- NbSeS (P-3m1), 2 + 2 superlattice: OFR2 density of states within about 0.4 eV of the Fermi level 0.555 states/eV per atom
- V₅Cu (P4/mmm): r2SCAN meta-GGA density of states within about 0.4 eV of the Fermi level 1.234 states/eV per atom
- ZrTiGaC (Pm), 1 + 1 superlattice: SG4 density of states within about 0.4 eV of the Fermi level 0.464 states/eV per atom
- Ba₄Sr₆PdPt (Pmmm), 1 + 1 superlattice: MS-PBEl density of states within about 0.4 eV of the Fermi level 0.999 states/eV per atom
- Fe2PtPdSiGe (P4mm), 1 + 1 superlattice: DFT (PBEsol) density of states within about 0.4 eV of the Fermi level 0.699 states/eV per atom, spin polarisation near the Fermi level -67.40 %, largest spin moment on one atom 1.857 μB, magnetocrystalline anisotropy (positive for an easy axis) 0.240 meV/atom, magnetocrystalline anisotropy per volume (positive for an easy axis) 2.912 MJ/m³, orbital moment of the most magnetic element 0.047 μB
- Mg₄Ta₂Pd₃Pt₃ (P4/mmm), 1 + 1 superlattice: TM density of states within about 0.4 eV of the Fermi level 0.449 states/eV per atom
- YTaN₂ (P6₃/mmc): AM05 density of states within about 0.4 eV of the Fermi level 0.052 states/eV per atom
- CeAuSi (P6₃mc): DFT (PBEsol) density of states within about 0.4 eV of the Fermi level 3.033 states/eV per atom, spin polarisation near the Fermi level 53.33 %, largest spin moment on one atom 0.659 μB
- RuNiAu₂ (P4mm): v2-sregTM density of states within about 0.4 eV of the Fermi level 1.006 states/eV per atom
- HfMn₂As₂ (I4/mmm): revTPSS density of states within about 0.4 eV of the Fermi level 0.821 states/eV per atom
- Y₄Zn₂MgAl (P4/mmm), 1 + 1 superlattice: WC density of states within about 0.4 eV of the Fermi level 0.798 states/eV per atom
- LaCeCu₂Si₂ (P6̄m2), 2 + 2 superlattice: AM05+SOC density of states within about 0.4 eV of the Fermi level 1.706 states/eV per atom, largest spin moment on one atom 0.405 μB, largest orbital moment on one atom, in size 0.280 μB
- VSn (P6/mmm): r2SCAN meta-GGA density of states within about 0.4 eV of the Fermi level 0.699 states/eV per atom
- Cr3Si-type Mo₃Sn: PBEsol+SOC density of states within about 0.4 eV of the Fermi level 0.592 states/eV per atom
- Ce₂Au₂SiGe (P3m1), 1 + 1 superlattice: r2SCAN+SOC (remark: doubtful: the cells may be in different spin or electronic states, so their differences needn't come from the stated change) density of states within about 0.4 eV of the Fermi level 0.799 states/eV per atom, largest spin moment on one atom 0.934 μB, largest orbital moment on one atom, in size 0.207 μB
- CoGaGe (Pnma): BEEF-vdW density of states within about 0.4 eV of the Fermi level 0.625 states/eV per atom